Crystal	Case	Method	Remark	Result
a-Zr$_2$Al$_2$O$_7$	reaction Zr-O + HF → Zr-F + H-O of one molecule with one Zr-O bond, at one 2.28 Å bond picked as typical, with the attacked Zr bonded to 8 O, and the leaving O to 2 Al and 2 Zr at angles of 99°, 102° and 135° to the bond, before the molecule comes	r2SCAN+rVV10	a learned potential made the glass	Bader charge of the attacked Zr 2.65 e; Bader charge of the leaving O -1.54 e
a-ZrO$_2$	reaction Zr-O + NH3 → Zr-NH2 + H-O of one molecule with one Zr-O bond, post-reaction configuration for one typical 2.04 Å bond, original first shell of the attacked Zr: 6 O, of the leaving O: 3 Zr at 106° and 142° to the bond	r2SCAN+rVV10	a learned potential made the glass; other bonds change too; the molecule splits at another bond first; the attacked bond doesn't fully break	Bader charge of the attacked Zr 2.65 e; Bader charge of the leaving O -1.30 e; Bader charge of the molecule's N -1.51 e; Bader charge of the transferred H 0.62 e